Q: What does PBEsol give for a neutral arsenic antisite on the indium site in ordered In0.25Ga0.75As (R3m) (simulation box of 32 atoms)?
A: The average outward displacement of the defect's nearest neighbors is -0.002 Å and the maximum change in position of a host atom is 0.042 Å.

Q: What does PBEsol give for a neutral missing scandium atom in ordered Sc0.5Al0.5N (R-3m) (simulation box of 28 atoms)?
A: The average outward displacement of the defect's nearest neighbors is 0.085 Å and the maximum change in position of a host atom is 0.090 Å.

Q: What does PBE give for a neutral P vacancy in Si3P4 (I-43d) (28-atom cell)?
A: The average outward displacement of the defect's nearest neighbors is -0.334 Å and the maximum change in position of a host atom is 0.361 Å.

Q: What does PBEsol give for a neutral missing nickel atom in calcite-type nickel carbonate (simulation box of 40 atoms)?
A: The average outward displacement of the defect's nearest neighbors is 0.151 Å and the maximum change in position of a host atom is 0.217 Å.

Q: What does PBE give for a neutral missing tantalum atom (site 2 of 2) in ordered Ta0.6Nb0.4C (R-3m) (simulation box of 40 atoms)?
A: The average outward displacement of the defect's nearest neighbors is 0.044 Å and the maximum change in position of a host atom is 0.095 Å.

Task: estimate the PBE result for a neutral copper antisite on the zinc site in Be4CuZn (F-43m) (simulation box of 48 atoms).
Answer: average outward displacement of the defect's nearest neighbors -0.021 Å and maximum change in position of a host atom 0.027 Å

Task: estimate the rev-vdW-DF2 result for a neutral selenium antisite on the tungsten site (next to 3 S and 3 Se) in ordered WS0.5Se1.5 (P3m1) (simulation box of 24 atoms).
Answer: average outward displacement of the defect's nearest neighbors 0.086 Å and maximum change in position of a host atom 0.166 Å

Q: What does PBE give for a neutral missing germanium atom in CdZnSnGeO6 (R3) (simulation box of 40 atoms)?
A: The average outward displacement of the defect's nearest neighbors is 0.544 Å and the maximum change in position of a host atom is 0.936 Å.

Q: What does PBE give for a neutral La vacancy in La3AgGeS7 (P63) (24-atom cell)?
A: The average outward displacement of the defect's nearest neighbors is -0.019 Å and the maximum change in position of a host atom is 1.220 Å.

Task: estimate the PBE result for a neutral carbon antisite on the nitrogen site in calcium cyanamide (R-3m) (simulation box of 32 atoms).
Answer: average outward displacement of the defect's nearest neighbors 0.107 Å and maximum change in position of a host atom 0.114 Å

Task: estimate the PBE result for a neutral missing nickel atom in NiAu (R-3m) (simulation box of 32 atoms).
Answer: average outward displacement of the defect's nearest neighbors 0.032 Å and maximum change in position of a host atom 0.162 Å

Q: What does PBEsol give for a neutral ruthenium antisite on the aluminum site in ruthenium aluminide (P4/mmm) (biaxially strained by -2.4% in the (001) plane, cell of 32 atoms)?
A: The average outward displacement of the defect's nearest neighbors is 0.001 Å and the maximum change in position of a host atom is 0.020 Å.

Task: estimate the PBEsol result for a neutral missing nitrogen atom (site 2 of 8) in ordered Si0.5Ge2.5N4 (Cc) (simulation box of 28 atoms).
Answer: average outward displacement of the defect's nearest neighbors -0.050 Å and maximum change in position of a host atom 0.214 Å

Task: estimate the PBE result for a neutral Li-on-Cd antisite in LiAg2Cd (Fm-3m) (32-atom cell).
Answer: average outward displacement of the defect's nearest neighbors -0.118 Å and maximum change in position of a host atom 0.118 Å

Task: estimate the PBEsol result for a neutral Ti vacancy in BaTiO3 (Pm) (30-atom cell).
Answer: average outward displacement of the defect's nearest neighbors 0.188 Å and maximum change in position of a host atom 0.327 Å

Task: estimate the r2SCAN result for a neutral Si vacancy (site 2 of 3) in ZrTi3Si4 (Cmc21) (32-atom cell).
Answer: average outward displacement of the defect's nearest neighbors 0.007 Å and maximum change in position of a host atom 0.080 Å

Task: estimate the PBE+D3(BJ) result for a neutral missing vanadium atom in vanadium diselenide (P-3m1) (biaxially strained by +1.5% in the (0001) plane, cell of 24 atoms).
Answer: average outward displacement of the defect's nearest neighbors -0.071 Å and maximum change in position of a host atom 0.087 Å

Q: What does rVV10 give for a neutral missing molybdenum atom (site 2 of 3) in PtMo3Se8 (Pmm2) (simulation box of 24 atoms)?
A: The average outward displacement of the defect's nearest neighbors is -0.223 Å and the maximum change in position of a host atom is 0.614 Å.

Task: estimate the r2SCAN result for a neutral missing lanthanum atom in B1 lanthanum monoselenide (simulation box of 32 atoms).
Answer: average outward displacement of the defect's nearest neighbors -0.014 Å and maximum change in position of a host atom 0.014 Å

Task: estimate the PBEsol result for a neutral missing germanium atom (site 4 of 5) in PbSi4Ge5 (Cm) (simulation box of 30 atoms).
Answer: average outward displacement of the defect's nearest neighbors -0.601 Å and maximum change in position of a host atom 1.919 Å

Task: estimate the PBE result for a neutral aluminum antisite on the phosphorus site (site 2 of 2) in ordered AlP0.25As0.75 (Cm) (simulation box of 32 atoms).
Answer: average outward displacement of the defect's nearest neighbors 0.156 Å and maximum change in position of a host atom 0.183 Å

Q: What does PBEsol give for a neutral missing tin atom in Fe3Sn (P6_3/mmc) (simulation box of 24 atoms)?
A: The average outward displacement of the defect's nearest neighbors is -0.069 Å and the maximum change in position of a host atom is 0.086 Å.

Q: What does PBEsol give for a neutral tantalum antisite on the silicon site in TaSiC2 (P6_3mc) (simulation box of 32 atoms)?
A: The average outward displacement of the defect's nearest neighbors is 0.123 Å and the maximum change in position of a host atom is 0.144 Å.

Task: estimate the PBE+D3(BJ) result for a neutral missing titanium atom in TiSnSe4 (P-3m1) (simulation box of 24 atoms).
Answer: average outward displacement of the defect's nearest neighbors -0.094 Å and maximum change in position of a host atom 0.653 Å